Relaxed structures from a DFT study of these cases:
- the step along [010] on the (100) surface of Co (Fm-3m); unreconstructed, one layer high, from the vicinal (401) surface with terraces 6.9 Å wide
- the (401) surface of Co (Fm-3m); unreconstructed, vicinal to (100)

They can include metastable forms, forms that only their symmetry keeps from distorting, and reference structures, such as a clean host or a free molecule. Many lattices were held, and may come from another functional.

A slab (42 Co atoms, net moment 69.1 μB), relaxed in PBEsol:
42
Lattice="3.4623 0 0 1.7311 7.1377 0 0 0 29.2" pbc="T T F"
Co 2.597 1.295 6.121
Co 0.866 2.919 6.494
Co 2.597 4.628 6.87
Co 4.328 6.307 7.245
Co 0.866 0.825 7.648
Co 2.597 2.539 8.089
Co 4.328 4.205 8.504
Co 2.597 5.882 8.915
Co 2.597 0.412 9.349
Co 0.866 2.098 9.768
Co 2.597 3.785 10.199
Co 4.328 5.459 10.613
Co 0.866 0 11.022
Co 2.597 1.683 11.449
Co 0.866 3.362 11.871
Co 2.597 5.044 12.287
Co 4.328 6.723 12.708
Co 0.866 1.263 13.126
Co 2.597 2.94 13.55
Co 4.328 4.621 13.97
Co 2.597 6.3 14.389
Co 2.597 0.838 14.811
Co 0.866 2.517 15.23
Co 2.597 4.198 15.65
Co 4.328 5.875 16.074
Co 0.866 0.415 16.492
Co 2.597 2.093 16.913
Co 4.328 3.776 17.329
Co 2.597 5.455 17.751
Co 2.597 0 18.178
Co 0.866 1.679 18.587
Co 2.597 3.353 19.001
Co 4.328 5.039 19.432
Co 2.597 6.726 19.851
Co 2.597 1.256 20.285
Co 0.866 2.933 20.696
Co 2.597 4.599 21.111
Co 4.328 6.312 21.552
Co 0.866 0.831 21.955
Co 2.597 2.51 22.33
Co 4.328 4.218 22.706
Co 2.597 5.843 23.079

A slab (30 Co atoms, net moment 50 μB), relaxed in PBEsol:
30
Lattice="3.4623 0 0 1.7311 7.1377 0 0 0 24.2" pbc="T T F"
Co 4.328 4.234 6.147
Co 2.597 5.859 6.521
Co 2.597 0.428 6.891
Co 0.866 2.105 7.266
Co 2.597 3.76 7.67
Co 4.328 5.475 8.115
Co 0.866 0.004 8.525
Co 2.597 1.682 8.94
Co 0.866 3.347 9.373
Co 2.597 5.036 9.79
Co 4.328 6.722 10.222
Co 0.866 1.259 10.631
Co 2.597 2.935 11.048
Co 4.328 4.619 11.469
Co 2.597 6.298 11.891
Co 2.597 0.84 12.309
Co 0.866 2.519 12.731
Co 2.597 4.203 13.152
Co 4.328 5.878 13.569
Co 0.866 0.415 13.978
Co 2.597 2.101 14.41
Co 4.328 3.791 14.827
Co 2.597 5.456 15.26
Co 4.328 7.134 15.675
Co 0.866 1.662 16.085
Co 2.597 3.378 16.53
Co 4.328 5.033 16.934
Co 2.597 6.709 17.309
Co 2.597 1.279 17.679
Co 0.866 2.904 18.053
